formula & system & functional & shortest In-Cu distance from the solute [Å] & Bader charge of the In solute [e] & Voronoi volume of the In solute [Å³] \\
\hline
indium solute at the Σ11[1-10](332) symmetrical tilt grain boundary in face-centered cubic copper & most stable site, solute coverage of 1 atom per 1.20 nm² & DFT (r2SCAN) & 2.60 & 0.44 & 14.3 \\